Calculated properties

amorphous In-Ga-Zn oxide (In:Ga:Zn = 5:1:6), Zn atom (bonded to 4 O; 3.61 Å from the defect) at interstitial H (charge -1; as H on metal; nearest metals Zn at 1.7 Å, In at 1.9 Å, Zn at 2.2 Å, Zn at 3.3 Å and In at 3.5 Å)
functional: HSE06 on r2SCAN geometries
remark: such values missed their lab check; a learned potential made the glass; usually not the lowest form at this charge
⁶⁷Zn NQCC (C_Q): 21.4 MHz

metal-insulator-metal stack (monoclinic HfO2(010), Mo(110) electrodes, O excess of 5.6 atoms/nm²), interstitial H (4.1 Å into the monoclinic HfO2(010) from the electrode's outer plane; nearest its centre are H at 0.0 Å, Hf at 2.1 Å and Hf at 2.2 Å) in a stack
functional: PBEsol on r2SCAN geometries
remark: atoms' shifts narrowly missed their lab check; one small model of the interface; includes a wider rearrangement of the stack; atoms move off their sites
initial-state O 1s XPS shift produced by the defect at a single atomic site 3.4 Å from its center: -0.01 eV
defect-induced ΔEB(O 1s) (initial state, one atom 3.5 Å from the defect center, lower of 2 distinct values there): -0.03 eV
defect-induced initial-state O 1s binding-energy shift for one atom 3.5 Å from the defect center (higher-valued of 2 site types at that distance): 0.09 eV
initial-state O 1s XPS shift produced by the defect at a single atomic site 3.6 Å from its center: -0.02 eV

α-cristobalite SiO2(101) slab with single (Q3) silanols at a coverage of 4.9 nm⁻², surface O atom (bonded to Si, and to Si of the adsorbate; 0.1 Å above the adsorbate-free surface's top heavy atom) beside the adsorbed product of the step O-SiHCl2* + NH3 → O-SiHCl(NH2)* + HCl (earlier: SiHCl3 binds at O-H and loses Cl as HCl), surface coverage 0.61 nm⁻²
functional: HSE06 ΔSCF on r2SCAN+rVV10 geometries
remark: its lab check passed, but had no case like this; the product may have lower forms
EB(O 1s) (adsorbate-free surface E_vac = 0, calibrated to one experimental line): 538.21 eV
O 1s binding energy shift relative to the substrate peak: 0.26 eV

w-aluminum nitride, Sb_N, total magnetization (μB): 2 for q = +2, 1 for q = +1
functional: DD-r2SCAN
remark: the spin is unsure; such barriers missed their lab check, and real ones can be far lower
Eb (Marcus), hole capture, q = +1: 0.50 eV

an O vacancy in amorphous In-Zn oxide (In:Zn = 1:2), 156-atom sample no. 5, Fermi level at the conduction band minimum, against ½O2
functional: HSE06
remark: a learned potential made the glass; not checked against measurements
E_form (q = +2, most stable site): 1.51 eV

sinoite (disilicon dinitride oxide), Bi_Si, total magnetization (μB): 0 for q = +1, 1 for q = 0
functional: HISS
remark: such values missed their lab check
vertical transition energy for radiative electron capture, initial charge state +1: 3.57 eV
vertical photoionisation energy for electron release from charge state 0: 6.31 eV
photon energy of vertical emission on hole capture at charge 0, if radiative: 1.12 eV
vertical valence-band-to-defect transition energy, initial charge +1: 3.86 eV

zinc-blende gallium phosphide (F-43m, No. 216), P_i, spin-polarized, total moment 0 μB at charge state +1 and 1 μB at charge state 0, not the lowest-energy structure but a metastable one at charge state +1
functional: HISS
remark: such values missed their lab check
Franck–Condon shift dFC in charge state +1, from the geometry of charge state 0: 0.29 eV
Huang–Rhys factor in charge state +1, starting from the geometry of charge state 0: 29
effective mode energy in charge state +1, one-dimensional +1/0 configuration coordinate: 9 meV
Franck–Condon shift dFC in charge state 0, from the geometry of charge state +1: 0.32 eV
Huang–Rhys factor in charge state 0, starting from the geometry of charge state +1: 21
effective mode energy in charge state 0, one-dimensional +1/0 configuration coordinate: 14 meV

bare θ-TaN(0001), ending in Ta, Hf atom (in Cl2Hf; bonded to 2 Cl, and to 3 Ta of the surface) of reacted HfCl4 (split into Cl2Hf (on Ta) and 2 × Cl (on Ta)), coverage 1.12 per nm²
functional: PBEsol ΔSCF on r2SCAN+rVV10 geometries
remark: its lab check passed, but had no case like this; the surface is metastable, as it has a lower form; its calibration, in a metal, may not carry over; other products may be lower; less sure for a transition metal in a compound
EB(Hf 4f7/2) (EF = 0, calibrated to one experimental line): 14.75 eV

HZO (HfZrO4) (Pc, No. 7), (W_Hf–Sr_Hf) defect complex, polar orthorhombic polymorph, (001) planes occupied alternately by hafnium and zirconium, defect with net charge +1, electron spin 1/2 and symmetry close to C1
functional: DD-PBE0 on HSE06 geometries
remark: this charge is never the stable one
spin population summed over all Hf atoms: -0.02 electrons
spin population summed over all O atoms: 1.00 electrons
spin population summed over all Sr atoms: 0.02 electrons
spin population summed over all W atoms: 0.00 electrons
spin population summed over all Zr atoms: -0.01 electrons

the reaction AlH3(N(CH3)3)* → AlH3* + N(CH3)3* on Al-terminated RuAl(100) precovered with 5.6 Cl per nm², 1.07 nm² cell
functional: optB88-vdW//rev-vdW-DF2
remark: the same calculation in rev-vdW-DF2 missed its lab check on clean surfaces' barriers; the search may have missed a lower arrangement of the layer; no saddle, and the path may rise further
proposed-path barrier height above the adsorbed initial state: 1.40 eV
maximum energy along the proposed reaction path, relative to the gas-phase reactant: -1.82 eV

molybdenum (Mo) (Im-3m, No. 229), Cu_Mo + B_i defect complex, 3.51 Å pair in a 108-site cell, 2 host atoms common to both first shells, B–Mo coordination number 6
functional: PBEsol on rescaled r2SCAN geometries
remark: not checked against measurements; the interaction reaches far, so further shells and periodic images may matter
Eb (positive if bound): 0.119 eV

diamond cubic silicon, (Sn_Si–Pt_Si) defect complex, q = +1, S = 1/2, approximate Cs symmetry
functional: DD-PBE0 on HSE06 geometries
spin population summed over all Pt atoms: 0.17 electrons
spin population summed over all Si atoms: 0.82 electrons
spin population summed over all Sn atoms: 0.01 electrons

N vacancy with added F near the interface of Si3N4 on the polar faces of GaN, 6.0 Å inside GaN from interface 2, Si3N4/GaN on the (000-1) N face
functional: HSE06
remark: one site in one model; a metastable level; this method missed its lab check
+2/+1 CTL relative to the GaN VBM: 2.88 eV
+1/0 CTL relative to the GaN VBM: 2.32 eV

HCOO adsorbed on a Ru(0001) slab already carrying 1.3 chd per nm², 1.59 nm² cell, chd: 1,3-cyclohexadiene
functional: rev-vdW-DF2
remark: the search may have missed a lower arrangement of the layer
nearest surface Ru distance from adsorbate O: 2.13 Å
longest intra-adsorbate O-C bond length: 1.27 Å
intra-adsorbate C–H bond length: 1.11 Å

wurtzite zinc oxide (P63mc, No. 186), Ir_Zn, charge +2, spin 1/2, about Cs symmetry, nucleus: Ir with 5 O at 1.92 to 2.07 Å, part of the defect and with the most spin
functional: HSE06
remark: transition-metal guests' couplings missed their lab check; sensitive to the k-mesh; much of the isotropic part may be the PAW potential's error; the PAW potential made test molecules' isotropic parts too large; rough, as it's sensitive to the k-mesh; the orbital term is left out, and may be large; the isotropic part lacks core polarization; in a test radical the isotropic part was over 25% off the all-electron value
iridium-193 hyperfine tensor eigenvalue closest to zero: -6.20 MHz
principal value of A(¹⁹³Ir) of intermediate magnitude: -30.2 MHz
iridium-193 hyperfine tensor eigenvalue with the largest absolute value: -87.4 MHz

N/Rh(100) adlayer system with atomic N, slab cell with a surface area of 1.16 nm²
functional: RPBE//rev-vdW-DF2
remark: the surface itself rearranges
average formation energy per adsorbate at a coverage of 8.6 nm⁻², relative to gas-phase N2: 0.18 eV
average formation energy per adsorbate at a coverage of 10.3 nm⁻², relative to gas-phase N2: 0.41 eV
average formation energy per adsorbate at a coverage of 12.0 nm⁻², relative to gas-phase N2: 0.62 eV
average formation energy per adsorbate at a coverage of 13.8 nm⁻², relative to gas-phase N2: 0.76 eV

hydroxylated α-Al2O3(0001) slab bearing 15.3 bridging OH per square nanometer of surface, band of the Al-O stretch of OH bonded to two Al and Zn (one mode per cell) at the reacting site after the step O-SiMe3* + ZnEt2 → O-ZnEt* + SiMe3Et (earlier: SiMe3(NMe2) binds at O-H and loses NMe2 as HNMe2), 1.4 nm² per periodic cell
functional: PBEsol
remark: not checked against measurements; another conformer than in r2SCAN+rVV10; the product may have lower forms; less sure, as it couples to atoms that were held
IR intensity per cell from the dynamic dipole normal to the surface: 15 km/mol

amorphous ternary oxide containing gallium and zinc in a mole ratio of 2 to 1, O atom (bonded to 3 Ga; 3.11 Å from the defect) at interstitial H (charge -1; as a hydroxyl; nearest metals Zn at 2.3 Å, Ga at 2.4 Å, Ga at 2.5 Å, Zn at 2.6 Å and Ga at 3.3 Å)
functional: HSE06 on r2SCAN geometries
remark: such values missed their lab check; a learned potential made the glass; it may ionize in a larger cell; metals trap two of the electrons
C_Q(¹⁷O): 5.67 MHz

LaCl3 (10-10), reaction La(tfac)2* + Cl* → La vacancy + LaCl(tfac)2(g) (tfac = trifluoroacetylacetonate) at a top La atom (originally bonded to 8 Cl), 1.96 nm² slab cell
functional: ωB97M-V//r2SCAN+rVV10
remark: not checked against measurements
desorption energy of the etching product: 4.99 eV

ferroelectric orthorhombic (Pca2_1) ZrO2 with 1.56% uncompensated oxygen vacancies (per O site), (001) film at -2% biaxial strain, Zr32O63 cell, lowest unconstrained path found for polarization reversal in 32 formula units
functional: r2SCAN+rVV10
remark: not checked against measurements; the path passes a structure below both polar states; a path that begins at a vacancy wasn't tried
ΔEsw (switching barrier): 27.7 meV per formula unit

reaction of GeH4 with (CH3)2NNH2 to form GeH3NHN(CH3)2 and H2 in the gas phase
functional: ωB97M-V//ωB97X-D3(BJ)
remark: this method missed its lab check on activation energies
activation enthalpy ΔH‡ at 298 K for the singlet pathway from isolated reactants: 201.8 kJ/mol

gas-phase dissociation Ti(CH2tBu)Cl3 → Ti(CH2tBu)Cl2 + Cl
functional: PBE0-D3(BJ)//ωB97X-D3(BJ)
remark: not checked against measurements
ΔE_diss(0 K): 4.17 eV

pristine Ir(111), band of the C-C stretch of CH bonded to two C and Pt (the 2nd highest in wavenumber of 3 such; one mode per cell) at the reacting site after the step Pt(MeCp)Me3 → C9H15Pt* + H* (Pt(MeCp)Me3 dissociates at a C-H bond of the ring's methyl), 1.0 nm² per periodic cell
functional: r2SCAN+rVV10
remark: such values missed their lab check in r2SCAN+rVV10; the product may have lower forms
harmonic frequency ω: 1392 cm⁻¹

aqueous-phase scission of the germanium–oxygen bond in Ge(OH)3-OGe(OH)3 (a molecular model for GeO2) by the OH⁻ ion, associative attack at 1 molar etchant, with 2 more water molecules included explicitly
functional: ωB97M-V/SMD//B3LYP-D4
remark: this method missed its lab check
gas-phase electronic energy component of the Gibbs free energy of activation at 25 °C: 44.2 kJ/mol
implicit solvation contribution to the free energy barrier at 25 °C: -6.4 kJ/mol
ΔZPVE term in ΔG‡ (25 °C): -4.1 kJ/mol
thermal enthalpy contribution to ΔG‡ at 25 °C: -0.6 kJ/mol
entropy term (-TΔS) of the free energy barrier at 25 °C: 0.2 kJ/mol